First-principles data

Task: estimate the r2SCAN result for YIn2F4 (space group I4/mmm).
Answer: closest In–F contact distance 2.17 Å and closest Y–F contact distance 2.17 Å

Task: estimate the r2SCAN+U result for NiAl2O4 (space group Cm).
Answer: closest Al–O contact distance 1.77 Å and closest Ni–O contact distance 1.93 Å

Q: What does r2SCAN give for ZrTi2 (space group Cmcm)?
A: The smallest titanium–titanium separation d_min is 2.88 Å and the closest Zr–Ti contact distance is 2.97 Å.

Q: What does r2SCAN give for ScTiCuGa (space group F-43m)?
A: The closest Sc–Cu contact distance is 2.78 Å, the closest Sc–Ga contact distance is 2.78 Å and the closest Ti–Cu contact distance is 2.78 Å.